[r2SCAN+rVV10] PbTe (P63/mmc, No. 194): net moment = 0.0 μB/atom